BEEF-vdW on rescaled rev-vdW-DF2 geometries predicts that subsurface interstitial H under the N-terminated ε-TaN(10-11) surface (the most weakly bound atom of an adsorbed layer of 9.5 H atoms/nm² (8 per cell), with the others left on the surface, most stable site 2.15 to 4.3 Å deep) (remark: the same calculation in rev-vdW-DF2 missed its lab check on pure metals) has an energy relative to H on the surface of 0.89 eV. LAK on r²SCAN geometries predicts that an O atom (bonded to 2 In and 1 Ga at 1.86 to 2.12 Å) in amorphous ternary oxide containing indium and gallium in a mole ratio of 3 to 1 (pristine structure from quench run 7) (remark: such values missed their lab check; a learned potential made the glass) has a quadrupole coupling C_Q of ¹⁷O of 5.95 MHz. r2SCAN meta-GGA predicts that the N–S complex (N_O–S_O) in beta-gallium oxide (No. 12) (charge -1, on the O site with 4 Ga at 1.87 to 2.07 Å and the O site with 3 Ga at 1.84 to 1.94 Å, atom: Ga with 4 O at 1.96 to 2.08 Å, 1 N at 1.99 Å and 1 S at 2.31 Å, 2.0 Å from the defect) has a Bader charge of Ga (ground state) of 1.85 e and a change in the Bader charge of Ga (from the perfect crystal) of -0.15 e. r2SCAN meta-GGA gives an O atom (bonded to 2 In and 2 Zn; 3.27 Å from the defect) at an O vacancy (charge 0; the missing O was bonded to 2 In and 2 Zn; nearest metals In at 1.5 Å, Zn at 2.0 Å, In at 2.5 Å, Zn at 2.5 Å and Zn at 3.3 Å) in amorphous ternary oxide containing indium and zinc in a mole ratio of 1 to 5 (remark: such values missed their lab check; a learned potential made the glass; includes a lasting rearrangement of the glass) a quadrupole coupling C_Q of ¹⁷O of 3.31 MHz and a field-gradient asymmetry η of 0.54. r2SCAN meta-GGA gives Hg-substituted InAs (F-43m, In-site dopant fraction 6.25%, dopant concentration 1.1×10²¹ cm⁻³) (periodically repeated neutral impurity, at the pure host's r2SCAN+rVV10 lattice constants, SOC not included) (remark: the same calculation in HSE06 missed its lab check) a calculated change in the band gap (undoped host with as many holes in jellium) of 0.021 eV, a rise of the absorption edge (undoped host with as many holes in jellium) of 0.573 eV, an optical effective mass (undoped host with as many holes in jellium) of 0.504 m_e and a unscreened plasma energy (undoped host with as many holes in jellium) of 1.74 eV. r²SCAN+rVV10//rev-vdW-DF2 gives Al(CH3)3Br adsorbed on Al-terminated Al3Ta(110) precovered with 8.6 C per nm² (1.4 nm² cell) (remark: the same calculation in rev-vdW-DF2 missed its lab check on clean surfaces; the surface itself rearranges; the layer rearranges into a lower form than its reference; may include a further rebuilding of the surface) a formation energy (against Al(s), HBr(g), CH4(g) and H2(g)) of -1.50 eV and a change in adsorption energy from the clean surface (positive if weaker) of -1.13 eV. r2SCAN meta-GGA predicts that an O atom (neighbours Ga at 1.83 Å (which has 3 O), Zn at 1.99 Å (4 O), Zn at 2.20 Å (5 O), Zn at 2.21 Å (5 O); 2.95 Å from the defect) at an O vacancy with one H 3.4 Å away (charge 0; as H on metal; the missing O was bonded to 1 Ga and 3 Zn; the metals nearest to the vacant site are Ga at 1.6 Å, Zn at 1.9 Å, Zn at 2.4 Å, Zn at 2.5 Å and Zn at 3.3 Å) in amorphous Ga-Zn oxide (Ga:Zn = 1:5) (remark: not checked against measurements; a learned potential made the glass; the structure isn't a minimum in HSE06; this form is never the stable one in HSE06) has an isotropic ¹⁷O hyperfine coupling of -39.2 MHz, a principal ¹⁷O hyperfine value (smallest in size) of -25.7 MHz, a principal ¹⁷O hyperfine value (middle in size) of -25.8 MHz and a principal ¹⁷O hyperfine value (largest in size) of -66.1 MHz. PBEsol ΔSCF on r²SCAN+rVV10 geometries predicts that an N atom (in C4H12HfN2; bonded to 2 C and Hf) of the adsorbed product of the step O-H* + O-Hf(NMe2)3* → (O)2Hf(NMe2)2* + HNMe2 (earlier: Hf(NMe2)4 binds at O-H and loses NMe2 as HNMe2) on surface-hydroxylated m-HfO2(001) (7.6 OH_br/nm²) (areal coverage of 0.95 per square nanometer) (remark: not checked against measurements; the product may have lower forms) has a core-level N 1s binding-energy shift (relative to N bonded to 2 C and Hf in gaseous Hf(NMe2)4) of -0.08 eV. HSE06 on r²SCAN geometries gives P-4m2 Si3Ge with 7.5×10²⁰ Pb atoms/cm³ occupying 6.25% of the Ge positions (ordered alloy, periodic dopants in charge state q = 0, undoped lattice parameters from r2SCAN, w/o SOC) (remark: this method missed its lab check) a calculated change in the band gap on doping (between the host-like band edges) of -0.101 eV. HSE06 on r²SCAN geometries predicts that MgZnO2, Pmc2₁ phase, with 12.5% of Mg replaced by W (2.6 × 10^21 cm^-3) (ordered alloy, periodic dopants in charge state q = 0, undoped lattice parameters from r2SCAN, w/o SOC) (remark: not checked against measurements; the host is distorted throughout the cell) has a shift of the valence band edge on doping (aligned at the host's cores) of -0.052 eV, a spectral weight kept by the valence band edge of 53 %, a share of the valence band edge on W of 0.2 % and a spin splitting of the valence band edge (minority minus majority) of 0.033 eV. HSE06 (partly with r²SCAN force constants) + T-matrix and Boltzmann transport gives Mo on B's site in zinc-blende BP (F-43m) (neutral, 1 unpaired electron) (remark: the same calculation in r2SCAN missed its lab check; leaves out scattering by the defect's spin or reorientation; rough, as its electronic state depends on the k-points; the force constants are rough) a lattice thermal conductivity at 300 K (1e17 defects/cm³) of 528 W/(m K), a lattice thermal conductivity at 300 K (1e18 defects/cm³) of 485 W/(m K), a lattice thermal conductivity at 300 K (1e19 defects/cm³) of 340 W/(m K) and a lattice thermal conductivity at 300 K (1e20 defects/cm³) of 139 W/(m K). rev-vdW-DF2//r²SCAN+rVV10 predicts that the reaction O-GaMe2* + H2O → O-GaMe(OH)* + CH4 (co-reactant's ligand exchange; following O-H* + GaMe3 → O-GaMe2* + CH4; the grafted Ga is bonded to one O and one OH of the surface) on hydroxylated α-Al2O3(0001) with 15.3 bridging OH per nm² (1.37 nm² supercell) (remark: not checked against measurements) has a reaction energy (from the separated reactants to the separated products) of -0.81 eV, a reaction energy (from the separated reactants to the separated products, at the best site found) of -1.13 eV, a reaction energy (from the separated reactants to the adsorbed products, before desorption) of -1.01 eV and a desorption energy of the gaseous product of 0.19 eV. PBE0-D3(BJ) on r²SCAN+rVV10 geometries predicts that the reaction Si-O + H2 → Si-H + H-O of one molecule with one Si-O bond in a-Al2SiO5 (one representative site: d(Si–O) = 1.62 Å, attacked Si neighbors 5 O, leaving O neighbors 1 Si + 2 Al, ∠Si–O–X = 93°, 132° from this bond) (remark: barely checked against measurements; a learned potential made the glass; other bonds change too; probably about 0.2 eV too low, to judge by coupled cluster on molecules; the search is unsure in glasses with a metal; the attacked bond doesn't fully break) has a transition-state energy (relative to the free gas and the empty glass) of 2.52 eV and an activation barrier (from the molecule's lowest state beside the bond) of 2.37 eV. r²SCAN+rVV10 gives an individual Os atom on the (100) surface of W (remark: the slab's magnetism may be an artefact) a distance to the nearest W atom (at the easiest hop's saddle) of 2.36 Å, a height above the clean surface's outermost atom (at the easiest hop's saddle) of 1.90 Å, a Bader charge (at the easiest hop's saddle) of -0.73 e and a magnitude of its Hirshfeld spin moment (at the easiest hop's saddle) of 0.79 μB. LDA on r²SCAN+rVV10 geometries predicts that the short-circuited Rh(110)/Pca2_1-Hf0.5Zr0.5O2(001)/Rh(110) heterostructure (8 cation planes in the ordered alloy film, lattice mismatch taken up by straining the fcc rhodium, sharp-interface monodomain model, polarization relative to the cubic fluorite parent) (remark: the same calculation in HSE06 missed its lab check) has a hole barrier (interface that the polarization points toward) of 1.67 eV. r²SCAN+rVV10 predicts that a supported Mg_2 cluster on bare MgO(100) (lowest-energy structure found, unreacted with the surface) (remark: this method missed its lab check) has a binding energy per atom against isolated adatoms (positive if bound) of 0.03 eV, an energy to detach one atom as an isolated adatom of 0.05 eV, an energy per atom relative to the bulk metal of 1.24 eV and a binding energy per atom against free atoms (positive if bound) of 0.58 eV.